First-principles data

| crystal | space group | system | theory | remark | result |
|---|---|---|---|---|---|
| Sn$_{2}$S$_{3}$Te | P3m1, no. 156 | - | rev-vdW-DF2 | - | N(E) within ~0.4 eV of E$_{F}$ 0.229 states/eV per atom |
| La$_{2}$Pt$_{3}$InGe$_{4}$ | P$\bar{4}$m2, no. 115 | neutral missing Ge atom (site 3 of 3), supercell size: 30 atoms | rev-vdW-DF2 | - | N(E) within ~0.4 eV of E$_{F}$ 0.410 states/eV per atom |
| ZrNbFe3Co | R3m | - | mBEEF | not the ground state | N(E) within ~0.4 eV of E$_{F}$ 0.857 states/eV per atom; spin polarisation of the electronic states near the Fermi level -22.58 % |
| Ga3NPSb | C2 | Te substituting for Sb, 1 in 5 | DFT-PBEsol | doubtful: it relaxed to a cell whose proportions differ from the given one's by over 8% | N(E) within ~0.4 eV of E$_{F}$ 0.206 states/eV per atom |